FeCoF4 in Cmmm by DFT-PBEsol => net magnetic moment μ 0.24 μB per atom
antiperovskite Co3SnC in Pm-3m, -2.4% biaxial strain in the (001) plane by DFT (LDA) => net magnetic moment μ 0.13 μB per atom
Mn6GaBi in P-6m2, ε_[0001] = +0.8%, uniaxial by DFT-PBE => net magnetic moment μ 1.34 μB per atom
NiAs-type MnSe in P63/mmc, (0001) biaxial strain, ε = +2% by DFT (LDA) => net magnetic moment μ 0.00 μB per atom
CuBiVO4 in P4322 by DFT-r2SCAN => net magnetic moment μ 0.14 μB per atom
FeSe in P63/mmc by rev-vdW-DF2 => net magnetic moment μ 0.94 μB per atom
Cr3TiN in R-3m by DFT (LDA) => net magnetic moment μ 0.00 μB per atom
VFe2Co in P4/mmm, +0.75% uniaxial strain along [100] by DFT-PBEsol (remark: doubtful) => net magnetic moment μ 1.08 μB per atom
VHf2NbO8 in Cmm2 by DFT-PBEsol => net magnetic moment μ 0.17 μB per atom
CrGe2Se3 in Immm by optB88-vdW => net magnetic moment μ 0.67 μB per atom
Mn6NiAlC2 in P4/mmm by DFT-PBEsol => net magnetic moment μ 0.96 μB per atom
TaVSe5 in I4mm by DFT-PBEsol => net magnetic moment μ 0.02 μB per atom
β-BiFeO3 by revPBE => net magnetic moment μ 0.87 μB per atom; vs lab value: BiFeO3 (perovskite): saturation moment per atom 0.01 μB (in a saturating field, 5 K, weak ferromagnetism of canted antiferromagnet, epitaxial film, SQUID magnetometry)
TaCrC2 in P4/mmm, under 5 GPa pressure by LAK => net magnetic moment μ 0.62 μB per atom
Pb2FeNbO6 in Fm-3m, ferromagnetic by rSCAN => net magnetic moment μ 0.50 μB per atom
NaErS2 in R-3m by DFT-r2SCAN => net magnetic moment μ 0.75 μB per atom
SrCaRu2O6 in Fm-3m by PBEsol+U => net magnetic moment μ 0.35 μB per atom
CeLaCo2Si2 in P4mm by DFT (LDA) => net magnetic moment μ 0.00 μB per atom
perovskite GdScO3 by DFT-PBE => net magnetic moment μ 1.40 μB per atom
LaFe5Ga in Pnma by DFT-PBE => net magnetic moment μ 1.49 μB per atom
KCoF4 in Amm2 by PBE+U => net magnetic moment μ 0.22 μB per atom
Li4CuFeO4 in P2/m by DFT-PBE => net magnetic moment μ 0.30 μB per atom
MnFe2Ni9 in P4/mmm, (001) biaxial strain, ε = -0.5% by WC => net magnetic moment μ 1.20 μB per atom
MnCoPtNi in Pmmm, (001) biaxial strain, ε = +4.5% by DFT-r2SCAN => net magnetic moment μ 1.73 μB per atom